Calculated properties

Compound & Space group & Method & Result \\
\hline
gadolinium aluminum germanide (Gd$_2$Al$_3$Ge$_4$) & Cmce & r2SCAN & computed electronic band gap 0.00 eV \\
TaVW2 & F-43m & r2SCAN & cell volume per atom 15.7 Å³ per atom \\